DFT results

## bare InP(110), C atom (bonded to H and 2 O) of intact adsorbed HCOOH, coverage 0.68 per nm²
r2SCAN ΔSCF on r2SCAN+rVV10 geometries results
remark: not checked against measurements
ΔE_B^IS(C 1s) with respect to C bound to H and 2 O in gaseous HCOOH: 1.19 eV

## Si₃N₄(0001) (β phase, NH₂: 6.0 nm⁻², NH: 6.0 nm⁻²), C atom (in C4H13N2Si; bonded to 3 H and N; one of 4 alike) of the adsorbed product of the step N-H* + SiH(NMe2)3 → N-SiH(NMe2)2* + HNMe2, coverage 0.67 per nm²
r2SCAN ΔSCF on r2SCAN+rVV10 geometries results
remark: not checked against measurements; the product may have lower forms
initial-state C 1s binding-energy shift vs. C bound to 3 H and N in gas-phase tris(dimethylamino)silane (TDMAS): -0.18 eV

## (OH + H)/Si₀.₅Ge₀.₅(100) (Si–OH and Ge–H on each dimer, alternate sides of the row), C atom (in CO; bonded to O, and to Si and Ge of the surface) of reacted CO (inserted into a surface Ge-Si bond), coverage 0.82 per nm²
r2SCAN ΔSCF on r2SCAN+rVV10 geometries results
remark: not checked against measurements; one random arrangement of the alloy; other products may be lower
initial-state contribution to the C 1s core-level shift relative to C bonded to O in gas-phase CO: -0.69 eV

## bare a-HfO₂ surface, C atom (in C2H3O2; bonded to 2 O and C) of reacted acetic acid (split into C2H3O2 (on Hf) and H (on O)), coverage 0.84 per nm²
r2SCAN ΔSCF on r2SCAN+rVV10 geometries results
remark: not checked against measurements; one small patch, and a learned potential made the glass; other products may be lower
C 1s chemical shift in the initial-state approximation, referenced to carbon bonded to 2 O and one C in the free AcOH molecule: 0.31 eV

## H_fcc/Ru(0001) at θ_H = 1, C atom (in a molecule with no bond to the surface; bonded to 3 C and Ru; one of 2 alike) of intact adsorbed Ru(EtCp)2, coverage 0.99 per nm²
r2SCAN ΔSCF on r2SCAN+rVV10 geometries results
remark: not checked against measurements
initial-state part of the C 1s shift (relative to C bonded to 3 C and Ru in gaseous Ru(EtCp)2, after adding the adsorbate-free surface's work function): 0.37 eV